{"compound": "[Cu(C₂H₇O₇P₂)(H₂O)₄]+ in water", "system": "octahedral, doublet, ligand bound by 1 alcohol OH and 1 phosphoryl O, protonated at coordinated alcohol O and phosphoryl O ×3; ligand, in any protonation state: 1-hydroxyethane-1,1-diphosphonate", "method": "ωB97M-V/SMD//B3LYP-D4 with no outer waters", "Wiberg bond order from Cu to the ligand's phosphoryl O": 0.22, "Wiberg bond order from Cu to the ligand's alcohol OH": 0.05, "lowest Wiberg bond order from Cu to water": 0.07, "highest Wiberg bond order from Cu to water": 0.19}